Calculated properties

[r²SCAN+rVV10] polar Pca2₁ orthorhombic ZrO2, (101) growth plane, +3% biaxial strain: mean displacement of the anions along the polar axis from the cubic fluorite positions = 0.239 angstrom, (σ_xx + σ_yy)/2 with z along the plane normal, tensile positive = 8.9 GPa